Computed values

We ran r2SCAN meta-GGA on HfSiV (I4/mmm) and found that its Bader partial charge averaged over Hf sites is 1.36 e, its Bader partial charge averaged over V sites is 0.51 e and its Bader partial charge averaged over Si sites is -1.86 e.
When the 119Sn Mössbauer spectrum of SrLaSn (P63/mmc) is calculated with r2SCAN meta-GGA, the Sn isomer shift relative to CaSnO3 or SnO2 is 1.81 mm/s, the ΔE_Q(Sn) is -0.37 mm/s, the V_zz(Sn) is 4.50 ×10²¹ V/m² and the EFG asymmetry parameter η at the Sn site is 0.00.
We ran r2SCAN meta-GGA on AgBaMg4 (Pmma) and found that its 5d-projected local density of states at the Fermi level per eV per barium atom is 1.40 and its 4d-projected local density of states at the Fermi level per eV per silver atom is 0.027.
When AgRhSr5 (P21/m) is calculated with r2SCAN meta-GGA, the 4d-projected electron count per Rh site in the occupied bands is 9.1, the centre of gravity of the occupied Rh 4d states with respect to the Fermi energy is -1.50 eV, the 4d-projected electron count per Ag site in the occupied bands is 9.9 and the centre of gravity of the occupied Ag 4d states with respect to the Fermi energy is -5.00 eV.
When Ba6Ru3O14 (P3) is calculated with HSE06 hybrid DFT, the effective density of states for holes at T = 300 K is 4.6e+20 cm^-3.
When Ba2CoB6O12 (R-3) is calculated with r2SCAN+U shifted to the HSE06 gap, the direct absorption edge (α = 1 μm⁻¹) is 6.15 eV, the computed excess of the optical onset over the energy gap is 1.22 eV, the direct absorption edge (α = 10 μm⁻¹) is 7.57 eV, the direct absorption coefficient at 589 nm is 0.00 per μm and the ideal PCE at 0.5 μm absorber thickness (direct transitions only) is 0.0 %.
We ran r2SCAN meta-GGA on Pt3Sc2Si5 (Ibam) and found that its imaginary part of the interband dielectric function at 3 eV is 17 and its imaginary part of the interband dielectric function at 5 eV is 9.0.
We ran r2SCAN meta-GGA on Rh4Sn4Y3 (Immm) and found that its ρλ figure of merit along the worst transport axis is 52.9 ×10⁻¹⁶ Ω m².
When LiOSeY (P4/nmm) is calculated with r2SCAN meta-GGA, the electron effective mass is 1.10 m₀.
When AuGeN2Ti4 (P-6m2) is calculated with r2SCAN meta-GGA, the unscreened intraband plasma energy is 3.51 eV, the minimum unscreened plasma energy over polarizations is 1.80 eV, the position of the lowest plasmon resonance is 15.41 eV, the solar absorptance α_s (opaque) is 40 %, the fraction of daylight transmitted by a 10-nm-thick film is 22 % and the bandwidth of hyperbolic dispersion is 0.00 eV.
We ran r2SCAN meta-GGA on AcIrO6Ra2 (R-3) and found that its absolute local spin moment on Ir including SOC is 0.78 μB and its net spin magnetic moment including spin–orbit interaction is 1.78 μB per formula unit.
When CoCu3F12Fr2 (C2/m) is calculated with r2SCAN+U, the absolute local spin moment on Co including SOC is 3.01 μB and the net spin magnetic moment including spin–orbit interaction is 2.00 μB per formula unit.
We ran HSE06 hybrid DFT on K6O23U5V2 (P21/c) and found that its computed E_gap is 3.78 eV.
When Au3Ge4La2Pd (P4mm) is calculated with r2SCAN meta-GGA, the K_0 is 106 GPa.
We ran r2SCAN meta-GGA on La3Pt2Zn9 (Immm) and found that its DOS at E_F with SOC is 0.42 per eV per atom and its cohesive energy including spin-orbit coupling is 3.05 eV atom⁻¹.
When MnO4V (Cm) is calculated with r2SCAN+U, the ΔE_f is -2.17 eV atom⁻¹.
When HRb3Te (Pm-3m) is calculated with r2SCAN+rVV10, the 4p-projected electron count per Rb site in the occupied bands is 6.0, the barycentre of the filled part of the Rb 4p band referenced to the valence band edge E_v is -11.10 eV, the 1s-projected electron count per H site in the occupied bands is 1.7, the barycentre of the filled part of the H 1s band referenced to the valence band edge E_v is -1.17 eV, the 5s-projected electron count per Te site in the occupied bands is 1.8 and the barycentre of the filled part of the Te 5s band referenced to the valence band edge E_v is -8.82 eV.
We ran r2SCAN+U shifted to the HSE06 gap on CoMg14O16Zn (Pmmm) and found that its static refractive index n(0) is 1.72, its optical dielectric constant is 2.97, its index of refraction n for 589 nm light is 1.74, its long-wavelength birefringence is 0.011, its birefringence at 589 nm is 0.013 and its Abbe number is 60.
When Ca2Ir3P4Rh (P-4m2) is calculated with r2SCAN meta-GGA, the K_0 is 169 GPa.
When ClCuF (Pmmn) is calculated with r2SCAN+rVV10, the density-of-states mass m_d* for holes is 13 m₀, the effective density of states for holes at T = 300 K is 1.2e+21 cm^-3 and the energy offset ΔE to the next same-spin valence band is 0.00 eV.
We ran r2SCAN+rVV10 on Cl6KNbTl (P-31c) and found that its J_s is 0.043 T.
When C2KO6Sb (C2/c) is calculated with r2SCAN meta-GGA, the V_zz(K) is -2.36 ×10²¹ V/m², the EFG asymmetry parameter η at the K site is 0.27, the magnitude of the K quadrupole coupling constant is 3.45 MHz, the highest-frequency K NQR line is 1.74 MHz, the V_zz(Sb) is -29.5 ×10²¹ V/m² and the EFG asymmetry parameter η at the Sb site is 0.48.
When BaSb2S4 (Cc) is calculated with HSE06 hybrid DFT, the computed lowest direct bandgap is 2.51 eV, the computed band gap with SOC is 2.38 eV and the computed lowest direct energy gap with spin–orbit effects is 2.44 eV.
We ran r2SCAN meta-GGA on CrZn12 (I4/mmm) and found that its Re(ε) at 633 nm is -8.4 and its imaginary part of the dielectric function at 633 nm is 37.